perovskite cell of 8 SrZrO3 units with 1 of its strontium atoms replaced by magnesium, zero-stress equilibrium, Pm structure by r²SCAN+rVV10 (remark: not checked against measurements) → effective coordination number (ECN) of magnesium 4, maximum Mg displacement from the ideal position 0.85 Å, avg. bond distance for Zr 2.098 Å, shortest Zr bond length 2.036 Å, effective coordination number (ECN) of zirconium 5.9, maximum Zr displacement from the ideal position 0.12 Å
Hf0.5Zr0.5O2 + 6.25 at.% Mg (cation basis), orthorhombic Pbca, antipolar, with 3.12% of O sites empty to balance the dopant charge, in-plane lattice fixed to the polar phase's (001) plane at +2% biaxial strain, most stable orientation of this phase, one Hf15Zr15Mg2O62 special quasirandom structure by r²SCAN+rVV10 → effective CN of Mg 5.6, mean bond length of magnesium atoms 2.138 Å, effective CN of Hf 6.7, mean bond length of hafnium atoms 2.140 Å, effective CN of Zr 6.5, mean bond length of zirconium atoms 2.149 Å
HfO2 + 6.25 at.% Mg (cation basis), orthorhombic Pbca, antipolar, with 3.12% of O sites empty to balance the dopant charge, in-plane lattice fixed to the polar phase's (111) plane at +2% biaxial strain, most stable orientation of this phase, one Hf30Mg2O62 special quasirandom structure by r²SCAN+rVV10 → effective CN of Mg 5.4, mean bond length of magnesium atoms 2.138 Å, effective CN of Hf 6.6, mean bond length of hafnium atoms 2.135 Å, effective CN of O 3.4, mean bond length of oxygen atoms 2.135 Å
P42/nmc HfO2 containing 3.12 cation% Mg, compensating O vacancies on 1.56% and further uncompensated O vacancies on 3.12% of the O sites, cell and ions relaxed to zero stress, single Hf31MgO61 SQS cell by r²SCAN+rVV10 (remark: the tetragonal cell is distorted, and is tetragonal only on average; the atoms moved further after the cell was relaxed, which leaves some stress) → effective CN of Mg 4.9, mean bond length of magnesium atoms 2.072 Å, effective CN of Hf 6.4, mean bond length of hafnium atoms 2.129 Å, effective CN of O 3.4, mean bond length of oxygen atoms 2.130 Å
P42/nmc ZrO2 containing 3.12 cation% Mg, compensating O vacancies on 1.56% and further uncompensated O vacancies on 3.12% of the O sites, cell and ions relaxed to zero stress, single Zr31MgO61 SQS cell by r²SCAN+rVV10 → effective CN of Mg 5.1, mean bond length of magnesium atoms 2.097 Å, effective CN of Zr 6.5, mean bond length of zirconium atoms 2.153 Å, effective CN of O 3.4, mean bond length of oxygen atoms 2.152 Å
rock-salt MgO co-substituted on the Mg site by 2 Zr and 4 Li in 16 formula units, most stable of the configurations tested, unstressed C2/m structure by r²SCAN+rVV10 (remark: not checked against measurements) → effective coordination number (ECN) of magnesium 5.8, maximum Mg displacement from the ideal position 0.10 Å, avg. bond distance for Zr 2.082 Å, shortest Zr bond length 2.013 Å, effective coordination number (ECN) of zirconium 5.7, maximum Zr displacement from the ideal position 0.19 Å